Simulation summary

Q: What does PW91 give for a (101̄0)-oriented surface of LiGaS₂ [P3̄m1] (18.3 Å thin film) (remark: doubtful: it includes the strain energy of another functional's geometry)?
A: The surface energy γ is 0.36 J/m².

Q: What does GGA-PBE give for a (001)-oriented surface of ZrTiO₄ [I4₁/a] (10.4 Å thin film)?
A: The CBM depth below vacuum is 4.32 eV.

Experimentally, AlN (wurtzite, P63mc) has an electron affinity of 1.9 eV (298 K).
Q: What does HSE06@PBE give for the (0001) surface of layered hexagonal AlN [P63/mmc] (10.5 Å film)?
A: The CBM depth below vacuum is 1.73 eV.

Q: What does MACE-MPA-0 (machine-learned potential) give for PtPdGe2 [Pmn21]?
A: The atomic volume is 16.6 Å^3/atom.

Task: estimate the GGA-PBE result for Cu₃TaSe₄ [P4̄3m].
Answer: atomic volume 23.7 Å^3/atom

Q: What does MACE-MPA-0+D3(BJ) (machine-learned potential) give for the neutral tellurium vacancy in BiSbSe₂Te [R3m] (35-atom cell, μ_i = μ_i(pure element))?
A: The E_form is 1.58 eV.

Q: What does HSE give for Ca substituting for Rb (site 1 of 2) in Rb2Sn2O3 [R-3m] (1 in 8) (remark: doubtful)?
A: The total spin moment per cell is 1 μB.

Q: What does optB88-vdW give for Ru₂Ir [P3̄m1]?
A: The density of states N(E) averaged over approximately E_F ± 0.2 eV is 0.925 states/eV per atom and the average band velocity magnitude at E_F is 6.058 10⁵ m/s.

Q: What does LDA give for a neutral C vacancy (site 1 of 4) in GeSi4C4Sn [P3m1] (30-atom cell, from the pure elements) (remark: doubtful: it includes the strain energy of another functional's geometry)?
A: The E_form is -1.55 eV.

Q: What does optB88-vdW give for a (101̄0)-oriented surface of CoNi [R3̄m] (4.9 Å thin film)?
A: The work function is 4.45 eV.

Q: What does r²SCAN give for AgTe₂Se [I4/mmm]?
A: The atomic volume is 25.9 Å^3/atom.

Q: What does LDA give for a nanosheet of WTeS [C2/m] (2L)?
A: The calculated E_g (direct) is 1.114 eV.